{"formula": "Al3Zr (zirconium trialuminide)", "sg": "I4/mmm", "case": "Al-Zr divacancy, tetragonal D0₂₃ phase, Pearson symbol tI16", "xc": "RPBE", "remark": "the same calculation in r2SCAN missed its lab check on diffusion in compounds", "effective energy of formation of the defect at 300 °C, stoichiometric crystal [eV]": 2.71}